Formula & Symmetry & System & Theory & Remark & Result & experiment \\
\hline
Cu2CdSnTe4 & I-42m & Fe substituting for Cu, 25% Fe & PBEsol+DMFT & - & largest long-lived d-shell local moment in the paramagnetic state 2.848 Bohr magnetons; maximum equal-time d-shell moment 2.917 Bohr magnetons & - \\
Ga$_{8}$Te$_{3}$Se$_{4}$S & P1, No. 1 & Br replacing Te (site 1 of 3), 1 out of 6 & rVV10 & doubtful & substitutional energy -0.1 eV & - \\
CaIrGaAl & R3m, No. 160 & neutral Ga vacancy, simulation box of 52 atoms & mTASK & - & near-Fermi-level density of states (DOS, window half-width ≈ 0.4 eV) 0.342 states/eV per atom & - \\
YZr2Ga9 & P4/mmm & - & HSEsol & doubtful & near-Fermi-level density of states (DOS, window half-width ≈ 0.4 eV) 0.326 states/eV per atom & - \\
CuMnTe2 & P-4m2 & Cd substituting for Mn, 25% Cd & r²SCAN & doubtful: the smearing may have much effect on the result & net magnetic moment of the simulation cell (spin only) 11.16 Bohr magnetons & - \\
Ca$_{5}$Zn$_{3}$ & Fmmm, No. 69 & Cu replacing Zn (8-fold site), 1 out of 12 & r²SCAN & - & substitutional energy 0.5 eV & - \\
KNa2P & - & (110) film, about 8 Å thick (on the ordered crystal's own axes), with Li for the outermost Na & HSE12 & - & computed bandgap energy 1.0 eV & - \\
SnCl$_{2}$ & C2/m, No. 12 & 2D sheet, 1-layer slab & HSE12 & - & electron affinity 3.6 eV & - \\
Nb2MoZn & P4/mmm & Cu substituting for Zn, 25% Cu & r²SCAN & - & a-axis lattice constant 3.275 angstrom; lattice parameter c 6.060 angstrom; average distance from the impurity site to the 14 nearest atoms 2.946 angstrom; volume change per atom -0.843 % & - \\
(1 1 0) Ir$_{5}$CuAl$_{4}$ surface & P4/mmm, No. 123 & d$_{slab}$ = 8.4 Å & LDA & doubtful: it includes the strain energy of another functional's geometry & surface energy 2.8 J/m2 & - \\
BaMoO$_{4}$ & C2/c, No. 15 & As replacing Mo, 1 out of 4 & r²SCAN & doubtful & substitutional energy 5.4 eV & - \\
(0 0 1) TiV$_{5}$W$_{6}$ surface & Immm, No. 71 & d$_{slab}$ = 6.5 Å & r²SCAN & - & near-Fermi-level density of states (DOS, window half-width ≈ 0.2 eV) 1.072 states/eV per atom & - \\
La$_{2}$Ti$_{2}$O$_{7}$ & C2/m, No. 12 & neutral O vacancy (site 1 of 3), simulation box of 33 atoms & GGA-PBEsol & - & computed largest gap near E$_{F}$ 2.365 eV; computed E$_{LUMO}$ − E$_{HOMO}$ 1.449 eV & undoped La2Ti2O7 (P21): optical gap = 4.0 eV \\
ZnHg$_{3}$V$_{4}$O$_{14}$ & C2, No. 5 & - & r²SCAN & - & average distance d$_{avg}$ from Zn to the 6 nearest atoms 2.119 angstrom; average distance d$_{avg}$ from Hg to the 6 nearest atoms 2.400 angstrom & - \\
(0001) Y$_{2}$Pt$_{6}$Si surface & R-3m, No. 166 & d$_{slab}$ = 11.5 Å & AM05 & - & near-Fermi-level density of states (DOS, window half-width ≈ 0.2 eV) 0.394 states/eV per atom & - \\
Ga3 S1 Se1 Te1 & - & two-dimensional (2D) nanosheet & HISS & - & computed largest gap near E$_{F}$ 2.596 eV; computed E$_{LUMO}$ − E$_{HOMO}$ 2.596 eV & - \\
UCu$_{2}$As$_{2}$ & P-3m1, No. 164 & Sn replacing As, 1 out of 18 & rVV10 & - & near-Fermi-level density of states (DOS, window half-width ≈ 0.4 eV) 0.812 states/eV per atom; spin polarisation near the Fermi level 76.38 %; net magnetic moment of the simulation cell (spin only) 17.22 Bohr magnetons; maximum local spin moment 1.824 Bohr magnetons & - \\
Ga$_{2}$Te$_{5}$ & I4/m, No. 87 & Ir replacing Ga, 1 out of 8 & LDA & doubtful: it includes the strain energy of another functional's geometry & substitutional energy 2.3 eV & - \\
(11-20) SrPtPoO$_{6}$ surface & P312, No. 149 & d$_{slab}$ = 8.1 Å & HSE06 & - & surface energy 1.4 J/m2 & - \\
SiSe$_{2}$ & P2$_{1}$/c, No. 14 & Re replacing Si (site 2 of 2), 1 out of 8 & r²SCAN+D3(BJ) & - & a-axis lattice constant 6.315 angstrom; b-axis length 16.98 angstrom; lattice parameter c 6.268 angstrom; average distance from the impurity site to the 4 nearest atoms 2.361 angstrom; volume change per atom 1.139 % & - \\
SrPbTeO6 & P312 & neutral Te interstitial, 27-atom cell & GW (G₀W₀@PBEsol) & - & computed largest gap near E$_{F}$ 2.653 eV; computed E$_{LUMO}$ − E$_{HOMO}$ 2.653 eV & - \\
(1 0 0) V$_{3}$Ru$_{4}$Ni surface & I4/mmm, No. 139 & d$_{slab}$ = 4.2 Å & HSE06 & - & near-Fermi-level density of states (DOS, window half-width ≈ 0.2 eV) 0.963 states/eV per atom & - \\
Zr$_{3}$VS$_{8}$ & R-3m, No. 166 & 2D sheet, 2-layer stack & HSE06+D3(BJ) & - & net magnetic moment μ 0.1 μB/atom & - \\
CsCoC$_{4}$O$_{4}$ & I-4, No. 82 & neutral Co vacancy, relative to the pure elements, supercell of 40 atoms & GGA-PBEsol & - & ΔE$_{f}$ 5.7 eV & - \\